Simulation summary

Compound & Symmetry & Functional & Remark & Mixing energy relative to Rb2SrZn2S4 and Rb2SrZn2Se4 in the C2/m structure [meV/atom] \\
\hline
Rb2SrZn2SeS3 & Cm, #8 & DFT-LDA & doubtful: it includes the strain energy of another functional's geometry & -1.430 \\
Rb2SrZn2Se2S2 & Cm, #8 & WC & doubtful: it includes the strain energy of another functional's geometry & 4.270 \\